First-principles data

cotunnite hafnium oxide in Pnma, uniaxial strain ε = +2% along [010]; r2SCAN; median photon energy of the optical transitions 9.436 eV; energy relative to the unstrained structure 3.366 meV per atom; stress along the uniaxial loading direction (positive for tension) 5.631 GPa
Mo2IrO6 in P-3m1; PBEsol (remark: not the ground state); total magnetic moment per atom 0.42 μ_B/atom
Zr6FeMg5 in Immm; PET-OMat-S (machine-learned potential); isotropic shear modulus μ (Hill approximation) 27.35 GPa; E_VRH 72.84 GPa; Poisson's ratio νH in the Hill approximation 0.332; aggregate compressional wave velocity VP 4.805 km s⁻¹; transverse sound velocity vt of the polycrystalline aggregate 2.412 km s⁻¹; Debye temperature derived from elastic moduli 290.4 K
Na2MnS2 in Ibam; optB88-vdW (remark: not the ground state); total magnetic moment per atom 1.00 μ_B/atom
Al2SeSCl2 in Pm, -2.4% uniaxial strain along [010]; HSE06+D3; cell volume per atom 25.0 Å³ per atom
Bi2TeSeS in C2/m; PET-OMat-S+D3(BJ) (machine-learned potential); enthalpy of formation -0.38 eV atom⁻¹
V4Mo3Ni in P4/mmm; LDA; mean density of states in a window of roughly ±0.2 eV centred on EF 1.148 states/eV per atom; maximum local spin moment 0.000 μB
In4Ga2Sb3As3 in P-4m2; PBEsol (remark: without LO-TO splitting); ω_max(Γ) 230 cm-1